Relaxed structures from a DFT study of the ligand transfer F* + SiCl2(CH3)2 → Cl* + SiFCl(CH3)2, which hands Cl to a top Zn atom (originally bonded to 5 F) on ZnF2(110)

They can include metastable forms and reference structures, such as a clean host or a free molecule. Learned potentials proposed many of the starting structures, and made any amorphous part.

A slab (C2Cl2F96H6SiZn48), relaxed in r2SCAN+rVV10 with the first 40 atoms held:
155
Lattice="13.2354 0 0 6.6177 12.4841 0 0 0 27.5" pbc="T T F"
F 0.038 0 6
F 6.654 0 6
F 6.655 3.121 6
F 13.273 3.121 6
F 6.655 6.242 6
F 13.272 6.242 6
F 6.656 9.364 6
F 13.272 9.363 6
F 4.474 1.561 6.997
F 11.092 1.561 6.997
F 4.474 4.682 6.997
F 11.091 4.682 6.997
F 4.474 7.803 6.997
F 11.091 7.803 6.997
F 11.091 10.924 6.997
F 17.709 10.924 6.997
Zn 6.56 1.561 7.133
Zn 13.178 1.561 7.133
Zn 6.56 4.682 7.133
Zn 13.178 4.682 7.133
Zn 6.56 7.803 7.133
Zn 13.178 7.803 7.133
Zn 6.56 10.924 7.133
Zn 13.178 10.924 7.133
F 2.024 1.561 7.246
F 8.642 1.561 7.245
F 8.642 4.682 7.246
F 15.259 4.682 7.246
F 8.642 7.803 7.246
F 15.259 7.803 7.245
F 8.642 10.924 7.246
F 15.259 10.924 7.246
Zn 3.267 0 7.311
Zn 9.885 0 7.311
Zn 3.267 3.121 7.311
Zn 9.884 3.121 7.311
Zn 9.884 6.242 7.311
Zn 16.502 6.242 7.311
Zn 9.884 9.363 7.311
Zn 16.502 9.363 7.311
F 6.466 -0.001 8.558
F 13.082 0.003 8.557
F 6.463 3.123 8.558
F 13.087 3.126 8.564
F 6.464 6.24 8.557
F 13.091 6.243 8.572
F 6.462 9.364 8.557
F 13.086 9.36 8.564
F 3.401 0 9.261
F 10.016 0.016 9.262
F 3.39 3.125 9.263
F 10.013 3.137 9.277
F 3.391 6.244 9.265
F 10.01 6.223 9.274
F 10.026 9.353 9.261
F 16.627 9.36 9.261
F 1.322 1.562 10.448
F 7.931 7.805 10.45
F 7.938 10.925 10.439
F 14.553 10.919 10.448
F 7.934 1.564 10.457
F 7.931 4.679 10.484
F 14.553 4.693 10.481
F 14.553 7.796 10.48
Zn 9.926 10.924 10.544
Zn 16.544 10.926 10.538
Zn 6.618 -0.001 10.558
Zn 13.234 0.001 10.555
Zn 3.307 1.56 10.552
Zn 9.925 1.576 10.575
Zn 6.61 3.119 10.554
Zn 13.229 3.123 10.561
Zn 3.305 4.683 10.555
Zn 9.923 4.676 10.622
Zn 6.612 6.245 10.55
Zn 13.227 6.244 10.591
Zn 9.923 7.791 10.559
Zn 16.541 7.804 10.557
Zn 6.615 9.366 10.559
Zn 13.231 9.362 10.566
F 5.291 1.554 10.656
F 11.917 1.558 10.674
F 5.291 4.683 10.659
F 11.918 4.689 10.696
F 5.291 7.809 10.659
F 11.916 7.8 10.689
F 11.913 10.924 10.671
F 18.531 10.926 10.662
F 3.224 0.002 11.849
F 3.242 3.119 11.849
F 9.829 9.376 11.831
F 16.471 9.368 11.845
F 16.451 12.468 11.833
F 9.85 3.099 11.895
F 16.478 6.243 11.854
F 9.832 6.266 11.87
F 6.746 0.001 12.563
F 6.686 3.109 12.56
F 13.397 3.109 12.558
F 6.694 6.262 12.554
F 13.379 6.258 12.637
F 6.737 9.37 12.567
F 13.378 9.373 12.572
F 6.775 12.465 12.558
Zn 3.358 0.007 13.798
F 11.226 1.512 13.846
Zn 3.351 3.118 13.796
F 11.236 4.691 13.755
Zn 3.334 6.242 13.802
Zn 9.968 6.254 13.85
Zn 9.97 9.381 13.778
Zn 16.599 9.363 13.793
Zn 16.586 12.47 13.779
F 4.6 1.573 13.924
Zn 9.986 3.114 13.896
F 4.586 4.689 13.948
Zn 6.669 4.69 13.932
F 4.59 7.789 13.941
F 11.219 7.843 13.85
F 11.214 10.941 13.884
F 17.836 10.912 13.898
Zn 13.292 1.523 13.964
Zn 6.683 1.577 13.994
Zn 13.272 4.645 13.991
F 8.719 4.674 13.95
Zn 6.677 7.803 13.986
F 8.742 7.847 14.049
Zn 13.279 7.845 14.017
Zn 6.68 10.908 13.999
Zn 13.296 10.957 13.984
F 8.743 1.522 14.051
F 2.146 1.553 14.105
F 15.367 4.666 14.054
F 15.37 7.821 14.066
F 8.762 10.932 14.119
F 15.38 10.919 14.11
F 6.59 0.025 15.142
F 13.225 3.064 15.119
F 6.642 3.154 15.138
F 6.652 6.231 15.129
F 6.594 9.35 15.148
F 13.207 9.422 15.146
F 19.838 12.464 15.137
Cl 13.224 6.234 15.688
F 9.887 6.073 15.999
Cl 10.256 3.159 16.417
H 7.326 4.469 16.893
Si 9.684 5.013 17.217
C 7.918 4.942 17.677
H 7.529 5.949 17.84
H 11.923 5.36 18.122
C 10.908 5.45 18.509
H 7.803 4.365 18.597
H 10.755 6.484 18.828
H 10.801 4.802 19.38

A slab (C2Cl2F96H6SiZn48), relaxed in r2SCAN+rVV10 with the first 40 atoms held:
155
Lattice="13.2354 0 0 6.6177 12.4841 0 0 0 27.5" pbc="T T F"
F 0.038 0 6
F 6.654 0 6
F 6.655 3.121 6
F 13.273 3.121 6
F 6.655 6.242 6
F 13.272 6.242 6
F 6.656 9.364 6
F 13.272 9.363 6
F 4.474 1.561 6.997
F 11.092 1.561 6.997
F 4.474 4.682 6.997
F 11.091 4.682 6.997
F 4.474 7.803 6.997
F 11.091 7.803 6.997
F 11.091 10.924 6.997
F 17.709 10.924 6.997
Zn 6.56 1.561 7.133
Zn 13.178 1.561 7.133
Zn 6.56 4.682 7.133
Zn 13.178 4.682 7.133
Zn 6.56 7.803 7.133
Zn 13.178 7.803 7.133
Zn 6.56 10.924 7.133
Zn 13.178 10.924 7.133
F 2.024 1.561 7.246
F 8.642 1.561 7.245
F 8.642 4.682 7.246
F 15.259 4.682 7.246
F 8.642 7.803 7.246
F 15.259 7.803 7.245
F 8.642 10.924 7.246
F 15.259 10.924 7.246
Zn 3.267 0 7.311
Zn 9.885 0 7.311
Zn 3.267 3.121 7.311
Zn 9.884 3.121 7.311
Zn 9.884 6.242 7.311
Zn 16.502 6.242 7.311
Zn 9.884 9.363 7.311
Zn 16.502 9.363 7.311
F 13.078 0.002 8.556
F 6.459 3.119 8.557
F 13.084 3.124 8.564
F 6.461 6.242 8.559
F 13.089 6.242 8.572
F 6.461 9.366 8.558
F 13.085 9.361 8.564
F 13.079 12.482 8.556
F 10.026 -0.001 9.263
F 3.401 3.123 9.261
F 10.034 3.122 9.262
F 3.401 6.244 9.265
F 10.029 6.251 9.264
F 10.025 9.368 9.272
F 16.634 9.36 9.265
F 10.022 12.472 9.267
F 1.318 1.564 10.442
F 7.943 1.561 10.428
F 7.939 4.678 10.427
F 7.936 7.803 10.444
F 14.561 10.924 10.441
Zn 13.234 0.003 10.549
Zn 3.311 1.559 10.547
Zn 9.929 4.68 10.547
F 14.557 4.692 10.466
F 14.56 7.794 10.466
F 7.935 10.925 10.459
Zn 6.619 0.001 10.551
Zn 9.928 1.558 10.553
Zn 6.621 3.122 10.558
Zn 13.238 3.126 10.566
Zn 3.313 4.688 10.554
Zn 6.622 6.24 10.56
Zn 13.236 6.243 10.594
Zn 9.928 7.809 10.577
Zn 16.547 7.804 10.561
Zn 6.618 9.361 10.554
Zn 13.236 9.36 10.562
Zn 9.928 10.919 10.594
Zn 16.546 10.923 10.554
F 5.303 1.563 10.677
F 11.914 1.566 10.676
F 5.299 4.681 10.674
F 11.919 4.687 10.693
F 5.297 7.799 10.669
F 11.922 7.795 10.694
F 11.922 10.925 10.689
F 18.532 10.924 10.668
F 3.211 0.025 11.847
F 3.224 3.129 11.836
F 9.819 3.111 11.845
F 9.811 6.222 11.834
F 16.469 6.247 11.858
F 9.825 9.356 11.869
F 16.473 9.369 11.856
F 16.461 12.482 11.853
F 0.105 0.005 12.555
F 6.813 0.026 12.551
F 6.788 3.134 12.563
F 13.39 3.122 12.57
F 6.756 6.231 12.566
F 13.398 6.234 12.636
F 6.722 9.347 12.56
F 13.429 9.359 12.558
F 11.239 7.782 13.743
F 11.238 10.955 13.749
Zn 3.371 0.015 13.811
Zn 3.366 3.137 13.783
Zn 9.968 3.105 13.795
F 11.226 4.643 13.803
Zn 10.001 6.226 13.784
Zn 3.358 6.255 13.809
Zn 16.594 9.371 13.806
Zn 16.589 12.479 13.804
F 11.217 1.541 13.901
F 4.613 1.592 13.853
F 4.603 4.697 13.899
F 4.602 7.813 13.927
Zn 9.996 9.356 13.856
Zn 6.689 10.912 13.949
F 17.842 10.924 13.926
Zn 13.292 10.953 13.937
Zn 13.304 1.533 13.974
Zn 6.682 1.581 13.979
Zn 13.295 4.649 14.025
Zn 6.692 4.692 14
Zn 6.699 7.796 13.99
Zn 13.282 7.836 14.021
F 8.747 10.938 13.99
F 2.149 1.587 14.077
F 8.762 1.554 14.131
F 8.782 4.673 14.142
F 15.383 4.685 14.096
F 8.765 7.752 14.063
F 15.377 7.82 14.098
F 15.38 10.931 14.119
F 6.543 0.016 15.116
F 6.597 3.129 15.134
F 13.209 3.061 15.138
F 6.596 6.248 15.143
F 6.655 9.369 15.133
F 13.168 9.435 15.115
F 6.685 12.454 15.136
Cl 13.125 6.245 15.686
F 10.127 9.417 15.955
H 11.023 12.261 16.002
H 9.187 12.427 16.024
C 10.094 12.157 16.579
H 7.514 10.137 17.2
Si 9.92 10.434 17.228
H 3.552 0.387 17.403
C 8.293 10.025 17.958
H 8.274 8.996 18.318
Cl 11.469 10 18.474
H 8.069 10.687 18.796

A slab (ClF95Zn48), relaxed in r2SCAN+rVV10 with the first 40 atoms held:
144
Lattice="13.2354 0 0 6.6177 12.4841 0 0 0 27.5" pbc="T T F"
F 0.038 0 6
F 6.654 0 6
F 6.655 3.121 6
F 13.273 3.121 6
F 6.655 6.242 6
F 13.272 6.242 6
F 6.656 9.364 6
F 13.272 9.363 6
F 4.474 1.561 6.997
F 11.092 1.561 6.997
F 4.474 4.682 6.997
F 11.091 4.682 6.997
F 4.474 7.803 6.997
F 11.091 7.803 6.997
F 11.091 10.924 6.997
F 17.709 10.924 6.997
Zn 6.56 1.561 7.133
Zn 13.178 1.561 7.133
Zn 6.56 4.682 7.133
Zn 13.178 4.682 7.133
Zn 6.56 7.803 7.133
Zn 13.178 7.803 7.133
Zn 6.56 10.924 7.133
Zn 13.178 10.924 7.133
F 2.024 1.561 7.246
F 8.642 1.561 7.245
F 8.642 4.682 7.246
F 15.259 4.682 7.246
F 8.642 7.803 7.246
F 15.259 7.803 7.245
F 8.642 10.924 7.246
F 15.259 10.924 7.246
Zn 3.267 0 7.311
Zn 9.885 0 7.311
Zn 3.267 3.121 7.311
Zn 9.884 3.121 7.311
Zn 9.884 6.242 7.311
Zn 16.502 6.242 7.311
Zn 9.884 9.363 7.311
Zn 16.502 9.363 7.311
F 13.077 0.003 8.558
F 6.459 3.12 8.559
F 13.084 3.124 8.564
F 6.459 6.242 8.559
F 13.087 6.242 8.571
F 6.459 9.364 8.559
F 13.084 9.36 8.564
F 13.077 12.481 8.558
F 3.414 0.002 9.263
F 3.404 3.125 9.264
F 10.037 3.124 9.263
F 3.406 6.242 9.265
F 10.035 6.242 9.265
F 10.038 9.36 9.263
F 16.64 9.359 9.264
F 16.65 12.482 9.263
F 1.326 1.562 10.437
F 7.943 1.559 10.425
F 7.943 4.682 10.429
F 7.943 7.802 10.429
F 7.943 10.925 10.426
F 14.562 10.922 10.436
F 14.56 4.691 10.463
F 14.56 7.793 10.463
Zn 0.004 0 10.555
Zn 6.622 -0.001 10.554
Zn 3.314 1.562 10.557
Zn 9.931 1.558 10.553
Zn 6.625 3.121 10.559
Zn 13.241 3.123 10.564
Zn 3.315 4.683 10.56
Zn 9.932 4.682 10.561
Zn 6.625 6.242 10.56
Zn 13.239 6.242 10.59
Zn 9.932 7.802 10.561
Zn 16.551 7.801 10.56
Zn 6.625 9.363 10.559
Zn 13.242 9.361 10.564
Zn 9.931 10.925 10.553
Zn 16.55 10.922 10.557
F 5.302 1.562 10.68
F 11.919 1.562 10.686
F 5.303 4.681 10.681
F 11.921 4.687 10.699
F 5.303 7.802 10.681
F 11.921 7.797 10.699
F 11.92 10.922 10.685
F 18.537 10.922 10.68
F 3.215 0.002 11.848
F 9.81 3.114 11.841
F 9.811 9.37 11.841
F 16.45 12.482 11.848
F 3.224 3.121 11.851
F 9.815 6.242 11.85
F 16.464 6.242 11.855
F 16.46 9.363 11.85
F 6.788 0.01 12.553
F 6.791 3.128 12.561
F 13.412 3.118 12.564
F 6.784 6.242 12.563
F 13.395 6.242 12.631
F 6.79 9.355 12.56
F 13.413 9.366 12.562
F 6.788 12.473 12.553
Zn 3.365 0.004 13.801
Zn 3.367 3.12 13.802
Zn 9.969 3.113 13.793
F 11.228 4.653 13.78
Zn 3.364 6.242 13.807
Zn 10.014 6.242 13.803
F 11.229 7.831 13.777
Zn 9.97 9.371 13.793
Zn 16.601 9.364 13.802
Zn 16.601 12.48 13.801
F 4.611 1.566 13.869
F 11.22 1.553 13.851
F 4.607 4.683 13.89
F 4.606 7.8 13.891
F 11.221 10.932 13.851
F 17.846 10.917 13.869
Zn 13.305 1.532 13.971
Zn 6.689 1.574 13.988
Zn 13.298 4.648 14.017
Zn 6.699 4.688 13.994
Zn 6.699 7.796 13.993
Zn 13.298 7.836 14.015
Zn 6.689 10.91 13.988
Zn 13.305 10.953 13.97
F 2.159 1.557 14.118
F 8.772 1.556 14.123
F 8.791 4.69 14.137
F 15.386 4.675 14.097
F 8.792 7.794 14.138
F 15.385 7.809 14.097
F 8.773 10.927 14.123
F 15.395 10.927 14.117
F 6.592 0.018 15.119
F 6.61 3.13 15.127
F 13.205 3.064 15.125
F 6.606 6.242 15.131
F 6.611 9.354 15.126
F 13.204 9.42 15.123
F 19.825 12.466 15.12
Cl 13.094 6.242 15.669
